First-principles data

formula  space group  case  functional  volume [Å³ per atom]
TiMo2TaSi4  Pmm2  +1.5% uniaxial strain along [010]  MS1  14.9